DFT results

With r²SCAN, we obtain for neutral V(Cd) (site 6 of 6) in Cd6S2SeTe3 (P3m1) (36-atom simulation cell) an average nearest-neighbor outward relaxation at the defect site of 0.023 Å and a displacement d_max of the most displaced host atom of 0.355 Å. Calculations on a neutral Sn vacancy in BaAlSnH (P3m1) (36-atom cell) with r²SCAN yield an average nearest-neighbor outward relaxation at the defect site of -0.173 Å and a displacement d_max of the most displaced host atom of 0.285 Å. With r²SCAN, we obtain for a neutral Si vacancy (6-fold site) in Sr10Si10O (C2/m) (42-atom cell) an average nearest-neighbor outward relaxation at the defect site of -0.037 Å and a displacement d_max of the most displaced host atom of 0.165 Å. With r²SCAN, we obtain for a neutral Sb vacancy in Ti6VSb2 (P-62m) (27-atom cell) an average nearest-neighbor outward relaxation at the defect site of -0.018 Å and a displacement d_max of the most displaced host atom of 0.206 Å. Calculations on neutral V(Pd) in BaPdGeSi2 (I4mm) (45-atom simulation cell) with r²SCAN yield an average nearest-neighbor outward relaxation at the defect site of 0.075 Å and a displacement d_max of the most displaced host atom of 0.253 Å. With r²SCAN+rVV10, we obtain for a neutral W vacancy (next to 6 Se) in WSeS (P-6m2) (24-atom cell) an average nearest-neighbor outward relaxation at the defect site of -0.022 Å and a displacement d_max of the most displaced host atom of 0.089 Å. Calculations on neutral V(Ga) in WGa4 (Im-3m) (40-atom simulation cell) with r²SCAN yield an average nearest-neighbor outward relaxation at the defect site of -0.019 Å and a displacement d_max of the most displaced host atom of 0.040 Å. With r²SCAN, we obtain for neutral V(Mg) in Mg2Rh5CoB2 (P4/mbm) (40-atom simulation cell) an average nearest-neighbor outward relaxation at the defect site of -0.011 Å and a displacement d_max of the most displaced host atom of 0.064 Å. With r²SCAN, we obtain for neutral antisite vanadium on the iridium sublattice (site 1 of 2) in VCrIr6 (P-6m2) (24-atom simulation cell) an average nearest-neighbor outward relaxation at the defect site of -0.017 Å and a displacement d_max of the most displaced host atom of 0.050 Å. With PBEsol, we obtain for a neutral As-on-Ga antisite (next to 6 Sb) in In4Ga3As2Sb5 (P1) (28-atom cell) an average nearest-neighbor outward relaxation at the defect site of 0.037 Å and a displacement d_max of the most displaced host atom of 0.092 Å. With r²SCAN, we obtain for a neutral Rh-on-Y antisite in YSc2Rh3 (P4/mmm) (24-atom cell) an average nearest-neighbor outward relaxation at the defect site of -0.035 Å and a displacement d_max of the most displaced host atom of 0.155 Å. Calculations on neutral Ca(Ba) in BaCa3Pd (I4mm) (25-atom simulation cell) with r²SCAN yield an average nearest-neighbor outward relaxation at the defect site of -0.068 Å and a displacement d_max of the most displaced host atom of 0.117 Å.